- Ca3Ni2Ga9(0 1 1) surface [Immm], NSP calculation: r2SCAN+rVV10 electron work function 4.10 eV